Simulation summary

With r²SCAN, we obtain for Zr4Fe7Si (R-3m) a bulk modulus of 131 GPa. With r2SCAN+rVV10, we obtain for KGaBr4 (R3c) a density of 3.58 g/cm³, an energy above competing phases of -84 meV/atom and a cohesive energy of 3.00 eV/atom. Calculations on double perovskite MnNiSm₂O₆ with r2SCAN+U yield a formation energy of -2.84 eV per atom. With r²SCAN, we obtain for MgNaSbO₄ (Pbcn, #60) a density of 4.68 g/cm³ and a cohesive energy of 4.49 eV/atom. Calculations on AlCu₁₇P₉ (I-4m2, #119) with r²SCAN yield a density of 6.19 g/cm³, an energy above competing phases of 57 meV/atom, a cohesive energy of 3.82 eV/atom and a states at Fermi level of 0.38 per eV per atom. Calculations on the (100) facet of Ag₄Nd₃LaCl₁₆ (P-4, #81) with r2SCAN+rVV10 yield a surface energy of 0.36 J/m². Calculations on Al₂SrC₂ (P-3m1, #164) with r2SCANh yield a net magnetic moment of 0.00 μB per atom. With r2SCAN+rVV10, we obtain for the (01-15) facet of Dy₂Cs₂SeS₃ (R-3m, #166) a surface energy of 0.56 J/m².